WC run on CaCu4In (space group F-43m), +1.5% uniaxial strain along [001], other dimensions held finished: density of states within about 0.2 eV of the Fermi level = 0.486 states/eV per atom
PBEsol+SOC run on Nb2Ta (space group No. 63) finished: density of states within about 0.2 eV of the Fermi level = 1.510 states/eV per atom
r2SCAN+SOC run on PdAl2 (space group Fm-3m) finished: density of states within about 0.2 eV of the Fermi level = 0.367 states/eV per atom, mean Fermi velocity = 11.04 10⁵ m/s
MS-B86bl run on TiPtGe (space group P-6m2) finished: density of states within about 0.2 eV of the Fermi level = 0.401 states/eV per atom